Computed values

Compound  Case  Functional  Remark  Result
low-cristobalite SiO2(101) with 4.9 single silanol groups per square nanometre  reaction O-VOCl2* + H2O → O-VCl2(OH)2* (addition across a double bond; following O-H* + VOCl3 → O-VOCl2* + HCl; the grafted V is bonded to one O of the surface), surface cell area 1.63 nm²  RPBE//r²SCAN+rVV10  not checked against measurements  E_ads before reaction (negative = bound) -0.40 eV; energy of reaction, from isolated reactants to product 0.94 eV; reaction energy ΔE, separated reactants → product, at the most favorable site found 0.81 eV
amorphous Si3N4 slab bearing 4.3 NH2 and 4.3 NH per square nanometer of surface  etch step (*N)SiF3 + HF(g) → *NH + SiF4(g) (HF breaking the last Si-N back bond, with a neighbouring group of the surface as the proton's relay; once the site has reacted with 2 HF), at the silicon atom originally bound to fluorine at 1.57, 1.58 and 1.59 Å and to nitrogen at 1.68 Å, with the 1.68 Å bond being cleaved, 1.16 nm² slab model  HSE06-D3(BJ)//r²SCAN+rVV10  not checked against measurements; one patch of a glass that a learned potential made; one site of one small amorphous model; the reference surface relaxed to a lower form; the surface is metastable, as it has a lower form  adsorption energy E_ads before reaction (negative = exothermic) -0.76 eV; reaction energy E_rxn (separated reactants to separated products, best of the sites sampled) -0.67 eV
H-covered Si(111)  reaction GeH3SiH3(g) + H* → GeH3* + SiH4(g) (exchange with a surface group; the molecule's Ge atom gives one of its own H atoms to the leaving group, and takes the surface's) at a surface Si atom, 1.15 nm² cell  r²SCAN+rVV10  not checked against measurements  adsorption energy E_ads of the reactant (negative = exothermic) -0.21 eV; ΔE from infinitely separated reactants to infinitely separated products -0.30 eV; ΔE_rxn from separated reactants to products still adsorbed on the surface -0.46 eV; energy change on desorption of the product molecule (adsorbed → gas) 0.15 eV
one-SH-one-H-per-dimer Ge(100)-(2×1) with all SH on the same side of the row  etch step (*Ge)2(*GeH)Ge(SH) + H2O(g) → (*Ge)2Ge(OH)(SH) + *GeH2 (H2O breaking the Ge-Ge dimer bond), site Ge starting with bonds to S at 2.26 Å and to Ge at 2.45, 2.46, 2.50 Å, 1.28 nm² cell  ωB97M-V//r²SCAN+rVV10  not checked against measurements  E_ads before reaction (negative = bound) -0.36 eV; reaction energy referenced to the separated reactants -0.15 eV
clean GaAs(001)-c(4×4)β  reaction Bi(CH3)3(g) → Bi(CH3)2* + CH3* (dissociative adsorption) at the two atoms of one dimer (bare As and bare As), the dimer is the middle one of its block, 1.28 nm² cell  RPBE//r²SCAN+rVV10  not checked against measurements  E_ads before reaction (negative = bound) 0.17 eV; energy of reaction, from isolated reactants to product 0.19 eV
amorphous Al2O3 (bare surface)  etch step CH2F2(g) → CH2F (on 1 Al and 1 O) + F (on 1 Al) (CH2F2 breaking its C-F bond), 1.11 nm² supercell  RPBE//r²SCAN+rVV10  not checked against measurements; one patch of a glass that a learned potential made  adsorption energy E_ads before reaction (negative = exothermic) -0.23 eV; ΔE_rxn from isolated reactants to product -1.97 eV
bare diamond(100), with symmetric dimers (2×1)  etch step CHF3(g) → CF2 (near the surface, with no covalent bond to it) + F (on 1 C) + H (on 1 C) (CHF3 breaking its C-F bond), 1.01 nm² cell  RPBE//r²SCAN+rVV10  not checked against measurements; its electronic state is in doubt; r2SCAN+rVV10's magnetism here may be an artefact  adsorption energy E_ads before reaction (negative = exothermic) 0.14 eV; ΔE_rxn from isolated reactants to product -0.33 eV